Calculated properties

compound, case, method, remark, "ΔEB(O 1s, initial state) with respect to the pristine-film O average [eV]", "ΔEB(O 1s, initial state) with respect to the same site in the defect-free cell [eV]"
amorphous InGaZnO₄ quenched at 3 K/ps, "O atom (bonded to 2 In and 2 Ga; to 2 In and 1 Ga without the defect; 2.92 Å from the defect) at interstitial H (charge -1; as H on metal; nearest metals In at 1.8 Å, Ga at 2.7 Å, Zn at 2.9 Å, Ga at 2.9 Å and In at 2.9 Å)", r²SCAN, "not checked against measurements; a learned potential made the glass; usually not the lowest form at this charge; includes a lasting rearrangement of the glass; without the cell's charged background, about 0.2 eV higher per unit of positive charge; with the core hole its sign may differ", -0.29, 0.12